Calculated properties

Compound & Symmetry & System & Theory & Remark & Work function φ [eV] & experiment \\
\hline
NbH(001) & I4/mmm & 7.9 Å film & DFT-PBEsol & - & 3.8 & - \\
HfTiTe2Se2 & - & sheet & DFT-PBE & - & 5.0 & - \\
WMoN$_2$(11$\bar{2}$0) & P3m1 & 7.3 Å film & DFT (LDA) & - & 4.3 & - \\
Al$_3$Ni(111) & Pm$\bar{3}$m & 13.3 Å film & r2SCAN+rVV10 & - & 4.1 & - \\
Co$_2$P(001) & Pnma & 9.8 Å film & DFT-PBEsol & - & 5.0 & - \\
SrAl$_2$Si$_2$(10$\bar{1}$1) & P$\bar{3}$m1 & 13.1 Å film & PBE+D3 & - & 4.2 & - \\
TiSnS$_4$ & C2/m & ultrathin sheet, 1 layer & DFT (LDA) & - & 6.5 & - \\
CoAl2 & - & (001) film, about 8 Å thick, with Ga for the outermost Al & DFT-PBE & - & 4.1 & - \\
PtNiTe$_2$(11$\bar{2}$0) & R3m & 7.8 Å film & DFT (LDA) & - & 4.9 & - \\
TiCu(11$\bar{2}$0) & P$\bar{6}$m2 & 8.1 Å film & DFT-PBEsol & - & 3.3 & - \\
TiSnSe$_2$Te$_2$ & Pm & ultrathin sheet, 2 layers & r2SCAN+D3(BJ) & doubtful & 5.5 & - \\
Au$_3$Cd(111) & Pm$\bar{3}$m & 9.7 Å film & MS2 & - & 4.9 & - \\
Fe$_3$Al$_2$Si$_3$(010) & P$\bar{1}$ & 11.8 Å film & BLYP & - & 4.3 & - \\
Ag$_2$Ni$_3$Sn$_2$(001) & C2/m & 10.2 Å film & DFT-r2SCAN & - & 4.3 & - \\
B1 HfN(001) & - & 6.8 Å film & DFT-PBE & - & 2.3 & HfN (Fm-3m): work function 3.7 eV \\
hexagonal MoP(11$\bar{2}$0) & - & 4.8 Å film & DFT-PBE & - & 4.7 & - \\
Be$_2$Co$_4$GaGe(11$\bar{2}$0) & R$\bar{3}$m & 5.8 Å film & DFT-PBEsol & - & 5.0 & - \\
NbW2Mo & Cmm2 & (010) surface, 9.0 Å film & DFT-PBE & - & 4.6 & - \\
MgO & - & (001) surface slab, about 8 Å thick, with Ni for the outermost Mg & DFT-PBE & - & 4.5 & - \\
TiTaAlC(11$\bar{2}$0) & P6$_3$mc & 7.7 Å film & DFT-r2SCAN & - & 3.4 & - \\
GeSe$_2$ & P$\bar{3}$m1 & ultrathin sheet, 3 layers & RPBE+SOC & - & 5.4 & - \\
face-centered cubic Mg(001) & - & 6.8 Å film & DFT-PBEsol & - & 3.4 & Mg (P63/mmc): work function 3.68 eV (polycrystal, photoelectric) \\
TaNbGa$_6$(010) & C2/m & 3.8 Å film & DFT-PBE & - & 4.2 & - \\
TaMoN$_2$(10$\bar{1}$0) & P$\bar{3}$m1 & 9.9 Å film & DFT-PBEsol & - & 4.3 & - \\